r2SCAN+U gives BeFeGaO4 [P21/m, monoclinic] a magnetic moment of 0.0 Bohr magnetons per atom.
r2SCAN+rVV10 predicts that PbBeF4 (lead tetrafluoroberyllate) [P4/n, tetragonal] has a magnetic moment of 0.0 Bohr magnetons per atom.
r2SCAN predicts that GdAu2 [I4/mmm] has a magnetic moment of 0.0 Bohr magnetons per atom.
r2SCAN gives TlCu3S2 [C2/m, monoclinic] a magnetic moment of 0.0 Bohr magnetons per atom.
r2SCAN+rVV10 gives MnP-type cobalt monoarsenide a magnetic moment of 0.2 Bohr magnetons per atom.
r2SCAN+U gives PbFe2F6 [Fddd, orthorhombic] (remark: the magnetic order is undecided) a magnetic moment of 0.9 Bohr magnetons per atom.
r2SCAN gives NaPN2 [Pna21, orthorhombic] a magnetic moment of 0.0 Bohr magnetons per atom.
r2SCAN predicts that CaBeVN3 [P21/c, monoclinic] has a magnetic moment of 0.0 Bohr magnetons per atom.
r2SCAN gives Pd3Zn4 [C2/m, monoclinic] a magnetic moment of 0.0 Bohr magnetons per atom.
r2SCANh gives BaNbO2N [Pmc21, orthorhombic] a magnetic moment of 0.0 Bohr magnetons per atom.
r2SCAN gives Th2Co9Ni8 [R-3m, rhombohedral] a magnetic moment of 0.9 Bohr magnetons per atom.
r2SCAN+rVV10 predicts that Mg2CdSb2 [Cm, monoclinic] has a magnetic moment of 0.0 Bohr magnetons per atom.
PBE gives Li5B6C6 [P-31m, trigonal] a magnetic moment of 0.0 Bohr magnetons per atom.
r2SCAN+rVV10 predicts that GdSiTe3 [C2/m, monoclinic] has a magnetic moment of 0.0 Bohr magnetons per atom.
r2SCAN+rVV10 gives TlYBr4 [P2/c] a magnetic moment of 0.0 Bohr magnetons per atom.
r2SCAN+rVV10 predicts that RbGdTe4 [P4/nbm] has a magnetic moment of 0.0 Bohr magnetons per atom.